[MS2] C1 La1 Si2 W2 (space group P4/mmm): density of states within about 0.4 eV of the Fermi energy = 0.436 states/eV per atom